Cd2TeS (P-4m2)
functional: r2SCAN+rVV10
vibrational free energy (50 K): 23 meV/atom
vibrational free energy (100 K): 16 meV/atom
vibrational free energy (200 K): -11 meV/atom
vibrational free energy (298 K): -50 meV/atom
vibrational free energy (600 K): -212 meV/atom
vibrational free energy (1000 K): -486 meV/atom

LiBF4 (P3121)
functional: r²SCAN
vibrational free energy (50 K): 83 meV/atom
vibrational free energy (100 K): 80 meV/atom
vibrational free energy (200 K): 67 meV/atom
vibrational free energy (298 K): 48 meV/atom
vibrational free energy (600 K): -43 meV/atom
vibrational free energy (1000 K): -216 meV/atom

HfPd5Si (P4/mmm)
functional: r²SCAN
vibrational free energy (50 K): 31 meV/atom
vibrational free energy (100 K): 28 meV/atom
vibrational free energy (200 K): 9 meV/atom
vibrational free energy (298 K): -20 meV/atom
vibrational free energy (600 K): -153 meV/atom
vibrational free energy (1000 K): -388 meV/atom

hexagonal barium bromide (P-62m)
functional: r2SCAN+rVV10
vibrational free energy (50 K): 15 meV/atom
vibrational free energy (100 K): 6 meV/atom
vibrational free energy (200 K): -27 meV/atom
vibrational free energy (298 K): -72 meV/atom
vibrational free energy (600 K): -254 meV/atom
vibrational free energy (1000 K): -556 meV/atom

Ca2Mg(BO3)2 (C2/m)
functional: r²SCAN
vibrational free energy (50 K): 92 meV/atom
vibrational free energy (100 K): 91 meV/atom
vibrational free energy (200 K): 84 meV/atom
vibrational free energy (298 K): 71 meV/atom
vibrational free energy (600 K): -1 meV/atom
vibrational free energy (1000 K): -149 meV/atom

Ba2SnTe3 (P-3m1)
functional: r2SCAN+rVV10
vibrational free energy (50 K): 12 meV/atom
vibrational free energy (100 K): 2 meV/atom
vibrational free energy (200 K): -33 meV/atom
vibrational free energy (298 K): -81 meV/atom
vibrational free energy (600 K): -273 meV/atom
vibrational free energy (1000 K): -587 meV/atom

cesium hydrosulfide (I4/m)
functional: r2SCAN+rVV10
vibrational free energy (50 K): 82 meV/atom
vibrational free energy (100 K): 76 meV/atom
vibrational free energy (200 K): 53 meV/atom
vibrational free energy (298 K): 21 meV/atom
vibrational free energy (600 K): -113 meV/atom
vibrational free energy (1000 K): -343 meV/atom

Ba3LaScS6 (R-3c)
functional: r2SCAN+rVV10
vibrational free energy (50 K): 31 meV/atom
vibrational free energy (100 K): 27 meV/atom
vibrational free energy (200 K): 7 meV/atom
vibrational free energy (298 K): -24 meV/atom
vibrational free energy (600 K): -160 meV/atom
vibrational free energy (1000 K): -400 meV/atom

Mg2MnIn3S8 (C2/m)
functional: r²SCAN
vibrational free energy (50 K): 38 meV/atom
vibrational free energy (100 K): 35 meV/atom
vibrational free energy (200 K): 20 meV/atom
vibrational free energy (298 K): -6 meV/atom
vibrational free energy (600 K): -126 meV/atom
vibrational free energy (1000 K): -344 meV/atom

La3FeAlS7 (P63)
functional: r²SCAN
vibrational free energy (50 K): 36 meV/atom
vibrational free energy (100 K): 33 meV/atom
vibrational free energy (200 K): 15 meV/atom
vibrational free energy (298 K): -12 meV/atom
vibrational free energy (600 K): -139 meV/atom
vibrational free energy (1000 K): -366 meV/atom

GeSi2As4 (I-42m)
functional: r²SCAN
vibrational free energy (50 K): 39 meV/atom
vibrational free energy (100 K): 36 meV/atom
vibrational free energy (200 K): 19 meV/atom
vibrational free energy (298 K): -7 meV/atom
vibrational free energy (600 K): -129 meV/atom
vibrational free energy (1000 K): -350 meV/atom

Sr6UO8 (Fm-3m)
functional: r2SCAN+U
vibrational free energy (50 K): 43 meV/atom
vibrational free energy (100 K): 40 meV/atom
vibrational free energy (200 K): 26 meV/atom
vibrational free energy (298 K): 3 meV/atom
vibrational free energy (600 K): -111 meV/atom
vibrational free energy (1000 K): -319 meV/atom

NaAgF4 (I4/mcm)
functional: r²SCAN
vibrational free energy (50 K): 47 meV/atom
vibrational free energy (100 K): 45 meV/atom
vibrational free energy (200 K): 30 meV/atom
vibrational free energy (298 K): 7 meV/atom
vibrational free energy (600 K): -105 meV/atom
vibrational free energy (1000 K): -311 meV/atom

Ag3Mg2SbO6 (P3112)
functional: r²SCAN
vibrational free energy (50 K): 62 meV/atom
vibrational free energy (100 K): 60 meV/atom
vibrational free energy (200 K): 49 meV/atom
vibrational free energy (298 K): 30 meV/atom
vibrational free energy (600 K): -64 meV/atom
vibrational free energy (1000 K): -245 meV/atom

HoNiC2 (Amm2)
functional: r²SCAN
vibrational free energy (50 K): 72 meV/atom
vibrational free energy (100 K): 70 meV/atom
vibrational free energy (200 K): 60 meV/atom
vibrational free energy (298 K): 42 meV/atom
vibrational free energy (600 K): -49 meV/atom
vibrational free energy (1000 K): -224 meV/atom

Sc5GeTe4 (I4/m)
functional: r²SCAN
vibrational free energy (50 K): 26 meV/atom
vibrational free energy (100 K): 21 meV/atom
vibrational free energy (200 K): -1 meV/atom
vibrational free energy (298 K): -34 meV/atom
vibrational free energy (600 K): -179 meV/atom
vibrational free energy (1000 K): -432 meV/atom